DFT results

| crystal | space group | functional | result |
|---|---|---|---|
| Au4 Bi5 Ge1 | No. 12 | r2SCAN+rVV10 | electric field gradient (EFG) Vzz at germanium nuclei 8.73 ×10²¹ V/m²; EFG asymmetry (Ge) 0.12; absolute value of the nuclear quadrupole coupling constant of germanium 41.4 MHz; Ge NQR frequency ν_NQR (highest line) 6.89 MHz |
| SrCa3Mn3TiO12 | Amm2 | r2SCAN | Curie–Weiss θ -404 K |
| Fr2SeBr4 | I4/mmm | r2SCAN+rVV10 | mean atomic volume 43 Å3/atom |
| RbMnAuCl6 | C2 | r2SCAN+U+rVV10 | average electron effective mass 4.60 m0 |